According to r2SCAN, CeMn2B6 (Immm) has an enthalpy of formation of -0.59 eV per atom.

According to r2SCAN, CaZn13 (Fm-3c) has an absorptive part of the interband relative permittivity at 0.5 eV of 38, an absorptive part of the interband relative permittivity at 0.75 eV of 40, an absorptive part of the interband relative permittivity at 1 eV of 56, an absorptive part of the interband relative permittivity at 1.25 eV of 72, an absorptive part of the interband relative permittivity at 1.5 eV of 57 and an absorptive part of the interband relative permittivity at 2 eV of 47.